Q: What does GGA-PBE give for monoclinic NiCu5(100) surface in C2/m (film thickness 12.2 Å) (remark: doubtful: it includes the strain energy of another functional's geometry)?
A: The surface energy γ is 1.74 J/m².